First-principles data

At the r2SCAN meta-GGA level, the (101) surface of ZrIn2 [I41/amd] (ending in In over In, In and Zr) shows a tensile surface stress averaged over directions of 2.0 N/m.